DFT results

tetragonal P42/nmc phase of ZrO2 with Mg on 3.12% of the cation sublattice, 1.56% of O sites vacant for charge compensation and a further 1.56% vacant without compensation, fully relaxed Zr31MgO62 supercell, one special quasi-random structure
functional: r²SCAN+rVV10
mean Bader charge of Mg: 1.77 e
mean Bader charge of Zr: 2.66 e
mean Bader charge of O: -1.36 e

Mg-doped antipolar orthorhombic Pbca ZrO2 with 6.25% Mg on the cation sites and 3.12% charge-compensating O vacancies on the O sites, film constrained in plane to the (111) net of the polar phase, biaxially strained by +2%, own lowest-energy orientation, alloy modeled by one Zr30Mg2O62 SQS
functional: r²SCAN+rVV10
mean Bader charge of Mg: 1.77 e
mean Bader charge of Zr: 2.68 e
mean Bader charge of O: -1.35 e